Calculated properties

We ran r²SCAN on HSE06 geometries on a pair made of sulfur at the oxygen position and gallium at the silicon position in low quartz (silica) (charge 0, spin 1/2, about C1 symmetry, nucleus: O with 2 Si at 1.61 to 1.62 Å, 3.07 Å from the atom with the most spin) and found that its nuclear quadrupole coupling constant of ¹⁷O is -5.28 MHz and its atomic spin population (Voronoi partitioning) is 0.011 electrons.
When Nb on Zr's site next to interstitial F in monoclinic ZrO2 [P21/c] (charge -2, spin 1, about C1 symmetry, nucleus: O with 2 Zr at 2.01 to 2.03 Å and 1 Nb at 2.10 Å, 2.1 Å from the atom with the most spin) is calculated with PBEsol on HSE06 geometries (remark: the sign means little, as η is near 1), the nuclear quadrupole coupling constant of ¹⁷O is 1.74 MHz.
When a pair made of iron at the gallium position and calcium at the gallium position in monoclinic gallium oxide (charge -1, spin 5/2, on the Ga site with 6 O at a mean 2.00 Å and the Ga site with 6 O at a mean 2.00 Å, about C1 symmetry, nucleus: O with 2 Ga at 1.82 to 1.92 Å and 1 Fe at 1.98 Å, 1.98 Å from the atom with the most spin) is calculated with PBEsol on HSE06 geometries (remark: the sign means little, as η is near 1), the nuclear quadrupole coupling constant of ¹⁷O is 3.82 MHz.
When Hf on Al's site next to a vacancy of Al in alpha-Al2O3 [R-3c] (charge -1, spin 1/2, about C1 symmetry, nucleus: O with 4 Al at 1.86 to 2.02 Å, 2.5 Å from the atom with the most spin) is calculated with hybrid DFT (HSE06) (remark: the sign means little, as η is near 1), the nuclear quadrupole coupling constant of ¹⁷O is 0.98 MHz and the asymmetry of the EFG tensor is 0.99.
When a pair made of tungsten at the hafnium position and fluorine at the oxygen position in HfZrO4 (HZO) [#7] (polar orthorhombic phase, Hf and Zr in alternate (001) planes, charge +1, spin 1, on the O site with 2 Hf and 1 Zr at a mean 2.11 Å, about C1 symmetry, nucleus: O with 1 W at 2.07 Å, 2 Zr at 2.15 to 2.28 Å and 1 Hf at 2.23 Å, 2.07 Å from the atom with the most spin) is calculated with hybrid DFT (HSE06) (remark: the sign means little, as η is near 1), the nuclear quadrupole coupling constant of ¹⁷O is -1.58 MHz and the asymmetry of the EFG tensor is 0.97.
When C on O's site next to Mg on Hf's site in monoclinic HfO2 [P21/c] (charge -1, spin 1/2, on the O site with 3 Hf at a mean 2.08 Å, about C1 symmetry, nucleus: O with 4 Hf at 2.15 to 2.22 Å, 2.65 Å from the atom with the most spin) is calculated with DD-PBE0 on HSE06 geometries (remark: this charge is never the stable one; the sign means little, as η is near 1), the nuclear quadrupole coupling constant of ¹⁷O is 0.94 MHz.
When vanadium at the hafnium position in HfSiO4 (hafnium silicate) [#141] (charge -1, spin 1, about Cs symmetry, nucleus: O with 1 Si at 1.62 Å, 1 Hf at 2.10 Å and 1 V at 2.28 Å, 2.28 Å from the atom with the most spin) is calculated with DD-PBE0 on HSE06 geometries (remark: the sign means little, as η is near 1), the nuclear quadrupole coupling constant of ¹⁷O is 3.00 MHz.
We ran r²SCAN on HSE06 geometries on Ag on Zn's site next to Mg on Zn's site in wurtzite ZnO [P63mc] (charge +1, spin 1, about C1 symmetry, nucleus: O with 3 Zn at 1.96 to 2.01 Å and 1 Ag at 2.08 Å, 2.08 Å from the atom with the most spin) and found that its nuclear quadrupole coupling constant of ¹⁷O is -1.96 MHz and its atomic spin population (Voronoi partitioning) is 0.190 electrons.
We ran r²SCAN on HSE06 geometries on chromium at the titanium position in anatase titanium dioxide (charge +1, spin 1/2, about Cs symmetry, nucleus: O with 1 Cr at 1.63 Å and 2 Ti at 2.24 to 2.35 Å, 1.63 Å from the atom with the most spin) and found that its nuclear quadrupole coupling constant of ¹⁷O is 1.92 MHz and its atomic spin population (Voronoi partitioning) is -0.142 electrons.
We ran r²SCAN on HSE06 geometries on a pair made of nitrogen at the oxygen position and nitrogen at the oxygen position in bixbyite yttrium oxide (charge +3, spin 1/2, about C1 symmetry, nucleus: O with 4 Y at 2.28 to 2.31 Å, 3.66 Å from the atom with the most spin) and found that its nuclear quadrupole coupling constant of ¹⁷O is 1.02 MHz and its atomic spin population (Voronoi partitioning) is 0.016 electrons.
We ran r²SCAN on HSE06 geometries on a pair made of boron at the magnesium position and boron at the magnesium position in rock-salt magnesium oxide (charge +1, spin 1/2, about C2 symmetry, nucleus: O with 6 Mg at 2.01 to 2.13 Å, 4.05 Å from the atom with the most spin, mean of 2 alike) (remark: this charge is never the stable one) and found that its nuclear quadrupole coupling constant of ¹⁷O is -0.27 MHz and its atomic spin population (Voronoi partitioning) is 0.002 electrons.
When technetium at the titanium position in tetragonal strontium titanate (charge +1, spin 1, about C1 symmetry, nucleus: O with 1 Tc at 1.94 Å, 1 Ti at 2.02 Å and 2 Sr at 2.69 to 2.74 Å, 1.94 Å from the atom with the most spin) is calculated with r²SCAN on HSE06 geometries (remark: some of the distortion may be the host's own), the nuclear quadrupole coupling constant of ¹⁷O is -2.11 MHz and the atomic spin population (Voronoi partitioning) is 0.055 electrons.